| Crystal | Space group | Theory | Remark | Maximum on-site magnetic moment [μ_B] | Js [T] | abs((N_↑ − N_↓)/(N_↑ + N_↓)) at EF [%] | Energy gain of the FM state over the most stable alternative spin configuration [meV per magnetic atom] |
|---|---|---|---|---|---|---|---|
| Pr4Co2Sn5 | C2/m | r²SCAN | 4f moments left out | 1.51 | 0.00 | 0.00 | -16 |